First-principles data

At the r2SCAN level, a (100)-oriented AcGaO3 surface (Imma) shows a surface energy of 1.42 J/m².

At the HSEsol level, CaAl2C2 (P-3m1) shows a magnetic moment of 0.00 μB per atom.

At the r2SCAN level, LiCo4O8 (F-43m) shows a density of 4.97 g/cm³, a cohesive energy of 4.60 eV/atom and a states at Fermi level of 0.552 per eV per atom.

According to HSE06, Cu2ZnTiS4 (P-42m) has a magnetic moment of 0.00 μB per atom.

At the r2SCAN level, a (103)-oriented Fe3Ni5Si surface (P4/mmm) shows a surface energy of 2.27 J/m².

At the r2SCAN level, TaPd24Cu2Zn10Al11 (P-3m1) shows a volume of 14.1 Å³ per atom.

According to r2SCAN, Li8PbCd3Sn4S15 (Pm) has a formation energy of -0.95 eV per atom.

At the r²SCAN+rVV10 level, NaNbS6 (Cc) shows a bulk modulus of 29 GPa.

At the r²SCAN+rVV10 level, C3S2 (Cmce) shows a formation energy of 0.66 eV per atom.

At the optB86b-vdW level, PbBi5O7(NO3)4F (P1) (no spin) shows a computed band gap of 1.23 eV.

According to DD-r²SCANH with spin-orbit coupling, Ba7Cl2F12 (P-6) has an excess of the least direct gap over the band gap by DD-r2SCANH of 0.00 eV.

At the HSE06 level, NaGaTe2 (I4/mcm) shows a volume of 29.0 Å³ per atom.

According to the study of a defect (r²SCAN, against HSE06's band edges), interstitial hydrogen (H_i) in NaLi3B4C4 (P-3m1) has a defect's formation energy in mid-gap, under the growth that favours it of 1.77 eV.

According to HSE06, Sr2HfSiO6 (Fm-3m) has a computed least direct gap of 5.99 eV and a computed band gap with spin-orbit coupling of 5.92 eV.

At the r2SCAN level, Mg3Co8Ni12B6 (Fm-3m) (remark: the magnetic order is undecided) shows a magnetic moment of 0.38 μB per atom.

At the r2SCAN level, PrCoGe (P4/nmm) shows a shear modulus of 43 GPa and a Young's modulus of 108 GPa.